DFT results

r2SCAN predicts that a substitutional Zr impurity at the Sr site in cubic strontium titanium trioxide (Pm-3m, No. 221) (1/8 substitution) (remark: doubtful: the cell's symmetry or starting geometry may have kept it from a lower structure) has a lattice constant a of 3.895 Å, a mean distance from the doped site to its 12 nearest neighbours of 2.634 Å and a change in volume per atom of -0.883 %. TM predicts that the neutral H interstitial in MoAcGeO6 (P312, No. 149) (supercell of 27 atoms) has a density of states within about 0.4 eV of the Fermi level of 0.209 states/eV per atom, a spin polarisation near the Fermi level of 76.94 %, a net spin moment of the cell of 4 μB and a largest spin moment on one atom of 1.242 μB. PBEsol predicts that a substitutional Ag impurity at the Ti site in η-carbide-type Cu3Ti3O (1/12 substitution) has a substitution energy of 1.66 eV. optB88-vdW predicts that a neutral missing Bi atom (site 1 of 4) in Bi8Ni3Ca4 (P-4m2, No. 115) (supercell of 30 atoms) (remark: doubtful: the cells may differ in a second way, such as a distortion that only some of them made, so their differences needn't come from the stated change) has a density of states within about 0.4 eV of the Fermi level of 0.598 states/eV per atom. r2SCAN gives a substitutional As impurity at the Sn site (10-fold site) in Sn4AgPd2 (R-3m, No. 166) (1/16 substitution) a substitution energy of 0.34 eV. MS0 predicts that a substitutional Au impurity at the Pd site (site 3 of 3) in Pd5Pt3 (R-3m, No. 166) (1/20 substitution) has a density of states within about 0.4 eV of the Fermi level of 1.525 states/eV per atom. PBEsol predicts that a neutral missing Ca atom in Sn2In3CoCa3 (P-62m, No. 189) (27-atom supercell, referenced to the pure elements) has a formation energy of 1.61 eV. r2SCAN predicts that the (110) surface of CaSc4Zn5 (P4/mmm) (7.1 Å film) has a work function of 3.76 eV. PBEsol predicts that Zr2CoPtCu2Al2 (P-4m2) has a density of states within about 0.4 eV of the Fermi level of 0.590 states/eV per atom. mTASK gives MgCaLi2Cl6 (R3, No. 146) a computed widest gap near the Fermi level of 8.531 eV and a computed gap between filled and empty levels of 8.531 eV. r2SCAN+SOC predicts that Pd2PtHf (Cmcm, No. 63) has a density of states within about 0.2 eV of the Fermi level of 0.248 states/eV per atom. r2SCAN gives Ga4CoIrSc2 (Amm2, No. 38) a volume of 16.0 Å³/atom. SG4 gives a neutral N interstitial in MoHf2N3 (P-6m2, No. 187) (48-atom supercell, referenced to the pure elements) (remark: doubtful: it includes the strain energy of another functional's geometry) a formation energy of 1.53 eV. PBEsol gives AlGa2Ru3 (100) (Cmmm, No. 65) (8.4 Å slab) a work function of 4.79 eV. PBEsol predicts that ZnNa2PH (100) (P21/m, No. 11) (17.9 Å slab) has a computed smallest direct gap of 1.090 eV. PBEsol gives germanium disulphide (010) (Fdd2, No. 43) (9.4 Å slab) an ionization energy of 6.25 eV. r2SCAN+D3(BJ)-ATM predicts that a substitutional I impurity at the Se site (site 6 of 6) in Hf4SSe6Te (P3m1, No. 156) (1/24 substitution) has a density of states within about 0.4 eV of the Fermi level of 0.211 states/eV per atom. r2SCAN+D3(BJ)-ATM predicts that WMoTa4O12 (C2/m, No. 12) has a density of states within about 0.4 eV of the Fermi level of 0.241 states/eV per atom, a spin polarisation near the Fermi level of 32.40 % and a largest spin moment on one atom of 1.958 μB. PBEsol+DMFT predicts that Rh2O3(II)-type diiron trioxide has a largest lasting moment of a d shell in the paramagnet of 4.721 μB and a largest instantaneous moment of a d shell of 4.746 μB. optB86b-vdW predicts that a substitutional Cu impurity at the Zn site in ZnIrMg6 (I4/mmm, No. 139) (1/9 substitution) has a density of states within about 0.4 eV of the Fermi level of 0.320 states/eV per atom. HSE06 gives a substitutional Ca impurity at the K site in RhNaK2H6 (P-3m1, No. 164) (1/12 substitution) a computed widest gap near the Fermi level of 3.954 eV and a computed gap between filled and empty levels of 0.000 eV. r2SCAN+rVV10 predicts that the (10-10) surface of Mg4Rh2Ag3 (P-3m1) (7.7 Å film) has a density of states within about 0.2 eV of the Fermi level of 0.417 states/eV per atom. r2SCAN+rVV10 predicts that a substitutional Ge impurity at the As site in Ti3As (I-4, No. 82) (Ge doping level: 25%) has a density of states within about 0.4 eV of the Fermi level of 0.830 states/eV per atom. HSE06 predicts that W2SrO6 (010) (C2/m, No. 12) (8.8 Å slab) has a mean distance to the nearest neighbour of 1.908 Å, a distance between the film's outermost nuclei of 8.233 Å and a shortest distance between two atoms of 1.759 Å.